Computed values

We ran a fit to the RPA's screening (on r2SCAN's bands) on Hf(TeO3)2 (space group P2_1/c, #14) and found that its inverse screening length is 1.27 Å⁻¹.

When bixbyite Al2O3 (space group Ia-3) is calculated with HSE06, the magnetic moment is 0.00 μB per atom.

When a (11-20)-oriented surface of CoNiSi4 (space group R-3m, #166) (NM calculation) is calculated with r2SCAN, the specific surface energy is 1.73 J m-2.

When hexagonal MnTe is calculated with r2SCAN+rVV10, the site magnetic moment (max.) is 4.35 μ_B, the magnetization is 0.00 T and the magnetic energy difference ΔE = E_other − EFM (lowest-energy other order) is -163 meV per magnetic atom. In experiments on it, the ordered moment is 5 μB (NiAs type, for Mn).

We ran r2SCAN+rVV10 on Cd2SiTe4 (space group I-4, #82) and found that its modulus of rigidity is 17 GPa and its E-modulus is 43 GPa.

We ran r2SCAN+rVV10 on a (100)-oriented surface of Ga3AlSb2As2 (space group P-4m2, #115) and found that its specific surface energy is 0.76 J m-2.

We ran r2SCAN on Nd4TaN5 (space group C2/m) and found that its atomic volume is 15.3 Å³ per atom.

We ran r2SCAN on a (20-21)-oriented surface of WSiC2 (space group P6_3mc, #186) and found that its specific surface energy is 2.42 J m-2.

We ran HSEsol on BaBiScHfS6 (space group Pc, #7) and found that its calculated smallest direct band-gap energy Eg,dir is 2.10 eV, its calculated band gap with SOC is 1.68 eV, its theoretical density is 5.49 g/cm3 and its energy relative to competing phases is 40 meV/atom.

We ran Boltzmann equation in r2SCAN on GeO (space group P2_12_12_1, #19) and found that its relative coherence contribution to the lattice thermal conductivity at 300 K (BTE, r2SCAN) is 9.02 %, its ratio of largest to smallest principal lattice thermal conductivity at 300 K from the phonon Boltzmann equation at the r²SCAN level is 1.06, its lattice contribution to the thermal conductivity along the least conducting axis at 300 K, calculated by solving the BTE with the r²SCAN functional is 2.58 W/mK, its mean relative spectral width of the phonon modes at 300 K from Boltzmann transport theory at the r²SCAN level is 2.81 % and its directionally averaged lattice thermal conductivity κL at 300 K from the r2SCAN phonon BTE is 2.64 W/mK.

When La4Bi2O9 (space group P1) is calculated with r2SCAN, the r2SCAN-BTE κl ∥ a at 300 K is 1.31 W/mK, the b-axis lattice thermal conductivity at 300 K from the Boltzmann transport equation with r2SCAN is 1.44 W/mK, the c-axis lattice thermal conductivity at 300 K from the Boltzmann transport equation with r2SCAN is 1.13 W/mK, the κ-weighted median phonon MFP (r2SCAN, BTE, 300 K) is 21.5 nm, the κL (avg., isotopically pure, 300 K, r2SCAN-BTE) is 1.29 W/mK and the four-phonon scattering rate of heat-carrying phonons normalized to their total rate at 300 K (Boltzmann equation, r2SCAN functional) is 16.4 %.

We ran r2SCAN on layered LiRhO2 (space group R-3m, #166) and found that its magnetic moment is 0.00 μB per atom.

We ran an optimally tuned hybrid (PBE-based) on B2AsP (space group I-42d, #122) and found that its tuned SR EXX fraction is 23.5 % and its spread Ω of the Wannier function used in the optimal tuning is 3.03 Å².

We ran r2SCAN+rVV10 on a (10-1)-oriented surface of biphenyl (C12H10) and found that its specific surface energy is 0.13 J m-2.

When PbSn7O16 (space group P2) is calculated with r2SCAN+rVV10, the modulus of rigidity is 84 GPa and the E-modulus is 220 GPa.

When GaV3O6F2 (space group Pmm2, #25) is calculated with r2SCAN+U (remark: the magnetic order is undecided), the magnetic moment is 0.33 μB per atom.

We ran r2SCAN on ordered Sn0.25Ge0.75B3 (space group Ima2, #46) and found that its atomic volume is 11.1 Å³ per atom.

When a (114)-oriented surface of Mg2CdZnSe4 (space group I-42m, #121) is calculated with r2SCAN+rVV10, the specific surface energy is 0.76 J m-2.

When Li3Mn3Sn2 (space group P-3m1, #164) is calculated with r2SCAN, the K0 is 47 GPa.

When LuBiSe2 (space group R-3m, #166) is calculated with r2SCAN+rVV10, the E_form is -1.26 eV per atom.

When Ge2Si (space group Cmcm, #63) is calculated with r2SCAN, the modulus of rigidity is 47 GPa and the E-modulus is 116 GPa.

When ScZr2N3 (space group P6_3mc, #186) is calculated with r2SCAN, the atomic volume is 11.8 Å³ per atom.

When BaNiO3 (space group P6_3cm, #185) (temperature: 300) is calculated with r2SCAN, the maximum directional lattice thermal conductivity at 300 K from the Boltzmann transport equation with r2SCAN is 36.70 W/mK, the κL (avg., isotopically pure, 300 K, r2SCAN-BTE) is 15.46 W/mK, the four-phonon scattering rate of heat-carrying phonons normalized to their total rate at 300 K (Boltzmann equation, r2SCAN functional) is 11.7 %, the κ-weighted median phonon MFP (r2SCAN, BTE, 300 K) is 19.0 nm, the r2SCAN-BTE κl ∥ a at 300 K is 2.62 W/mK and the b-axis lattice thermal conductivity at 300 K from the Boltzmann transport equation with r2SCAN is 2.62 W/mK.

When ordered Sc0.5Al0.5N (space group Pna2_1, #33) is calculated with r2SCAN, the theoretical density is 3.42 g/cm3, the energy relative to competing phases is 177 meV/atom and the E_coh per atom is 6.03 eV per atom.

When a (001)-oriented surface of TaW3N (space group P4/nmm, #129) is calculated with r2SCAN, the specific surface energy is 1.54 J m-2.

When AlB2-type TaB2 (space group P6/mmm) is calculated with isotropic Eliashberg theory in PBEsol, the superconducting transition temperature from isotropic Eliashberg theory is 11.2 K.

When KGeAs (space group P6_3mc, #186) is calculated with HSE06, the calculated Eg is 0.92 eV.

We ran r2SCANh on RbHf6(CN2)2F21 (space group Cm) and found that its static dielectric constant ε0 is 9.0.

When InMo(BO3)2 (space group R-3, #148) is calculated with r2SCAN+U, the theoretical density is 5.28 g/cm3 and the energy relative to competing phases is 1 meV/atom.

When LaCuZnP2 (space group P3m1, #156) (temperature: 900, bands: hse06, carriers: electrons, doping: 19) is calculated with AMSET without the carriers' screening of phonons (r2SCAN's bands fitted to HSE06's, with spin-orbit coupling), the n-type Seebeck coefficient S (10¹⁹ cm⁻³, 900 K, AMSET) is -294 μV K⁻¹, the (S²σ)_max (n-type, T = 900 K, AMSET) is 36.8 μW/(cm K²), the peak n-type thermoelectric power factor S²σ at 900 K along the most favorable axis, from AMSET is 45.8 μW/(cm K²), the AMSET n-type PF_best/PF_worst at 900 K and the optimal doping for the best axis is 3.4 and the peak dimensionless figure of merit for electron carriers at 900 K with an assumed phonon thermal conductivity κph is 1.38.

We ran r2SCAN on La5Y2Ga7O21 (space group R3, #146) (remark: without LO-TO splitting) and found that its top zone-centre optical mode is 719 cm⁻¹.

We ran Boltzmann equation in PET-MAD, on a structure that the potential relaxed and DFT didn't on Ca2Mg2AlON3 (space group P3m1, #156) (temperature: 300, grain: 20) and found that its mean lattice thermal conductivity κL at 300 K (BTE, machine learning potential) is 12.83 W/mK, its lattice thermal conductivity along the most conductive direction at 300 K from the Boltzmann transport equation with a machine-learned potential is 15.53 W/mK, its phonon thermal conductivity κph in the direction where it is lowest, from the Boltzmann equation with an ML potential at 300 K is 7.42 W/mK, its anisotropy factor κ_lat(max)/κ_lat(min) at T = 300 K from the BTE with MLIP force constants is 2.09, its Tr(κL)/3 of the isotope-pure crystal at 300 K from the phonon Boltzmann equation with an ML interatomic potential is 13.11 W/mK and its average phonon broadening relative to mode frequency at 300 K from the BTE with a machine-learning force field is 1.30 %.